We ran r2SCAN on ordered TiSi0.75Ge0.25 (P2/m, No. 10) (+1% isotropic strain within the (001) plane) and found that its N(E) within ~0.2 eV of EF is 0.501 states/eV per atom.

When ScGaAlN3 (Imm2) is calculated with MACE-MPA-0 (machine-learned potential), the Hill shear modulus is 106.5 GPa, the E_VRH is 273.9 GPa, the νH is 0.286, the longitudinal sound velocity vl (polycrystalline) is 8.356 km s⁻¹, the transverse elastic wave velocity in the polycrystal is 4.574 km s⁻¹ and the θD from elastic constants is 705.0 K.

We ran PBEsol on Pb3ZrHf2O9 (P4mm) and found that its ΔEf is -2.55 eV/atom.

When ordered Sn0.25Ge0.75 (P-3m1, No. 164) is calculated with LDA, the lowest optical phonon frequency at Γ (imaginary shown as negative) is 40.29 cm^-1.

We ran PET-OMAD-S (machine-learned potential) on ordered Hf0.4Zr0.6N (R-3m, No. 166) (-1.2% axial strain in the [1-100] direction) and found that its energy relative to the unstrained structure is 1.600 meV/atom and its uniaxial stress (+ tensile, − compressive) is -3.674 GPa.

When In2BiBr (P-6m2, No. 187) is calculated with MS2 (remark: doubtful), the N(E) within ~0.2 eV of EF is 0.071 states/eV per atom.

When wurtzite BeTe (P63mc) (-0.75% biaxial strain in the (0001) plane) is calculated with PET-MAD-S 1.6 (machine-learned potential), the energy relative to the unstrained structure is 1.081 meV/atom and the mean in-plane normal stress in the tension-positive convention is -1.031 GPa.

We ran vdW-DF-cx on ordered Sc0.5Al0.5N (R-3m, No. 166) and found that its calculated direct band gap is 1.539 eV.